First-principles data

La3Ru2Cu4 (C2/m), (010) surface, 6.3 Å film / DFT-PBEsol / surface energy: 1.24 J/m²
trigonal TaSn<sub>2</sub>PtSe<sub>8</sub> (P3m1) / r2SCAN+rVV10 / lattice constant a: 3.716 Å / lattice constant c: 24.25 Å
Gd2Ge2O7 (P1), neutral Gd vacancy (site 1 of 4), 44-atom cell / DFT (r2SCAN) / net spin moment of the cell: 48 μB / largest spin moment on one atom: 6.756 μB
monoclinic CaSe<sub>2</sub>O<sub>5</sub> (calcium pyroselenite) (C2/c), (001) facet, thickness t = 8.0 Å / HISS / ionization potential: 7.77 eV
rhombohedral La<sub>2</sub>PbTiO<sub>6</sub> (R3), N<sub>O</sub> (site 1 of 2), 1/24 substitution / DFT-PBEsol / theoretical widest gap near the Fermi level: 1.469 eV / theoretical gap between filled and empty levels: 0.000 eV
cubic LaPt (110) (Fm-3m), thickness t = 12.6 Å / sX-LDA / work function: 3.39 eV
SrZrGeO5 (C2/c), Sn substituting for Zr, 1 in 4 / DFT-PBEsol / substitution energy: 5.15 eV
Pt<sub>2</sub>B, (010)-oriented film, thickness of about 8 Å, with substitution of the outermost Pt by Au / DFT (LDA) / density of states within about 0.2 eV of the Fermi level: 0.335 states/eV per atom
rhombohedral Mg<sub>2</sub>Cd<sub>3</sub>Se<sub>3</sub>Te<sub>2</sub> (11-20) (R3m), thickness t = 6.6 Å / hybrid DFT (HSE06) / mean distance to the nearest neighbour: 2.618 Å / distance between the film's outermost nuclei: 5.093 Å / shortest distance between two atoms: 2.506 Å
orthorhombic MgLaZn<sub>2</sub>In (F222) / vdW-DF-cx / theoretical band gap: 0.00 eV
Mg<sub>2</sub>MnCl<sub>6</sub>, 2D slab / HISS / ionization potential: 8.58 eV
trigonal HfZrCSb (11-20) (P-3m1), thickness t = 6.8 Å / MACE-MPA-0 (machine-learned potential) / surface energy: 1.64 J/m²